DFT results

| crystal | space group | system | method | cell volume per atom [Å3/atom] |
|---|---|---|---|---|
| IrAgCuAl9 | P4mm | +0.75% equibiaxial strain in (001) | MACE-MPA-0 (machine-learned potential) | 15 |
| Pb3ZrHf2O9 | P4/mmm | at 5 GPa | PET-MAD-S 1.6 (machine-learned potential) | 14 |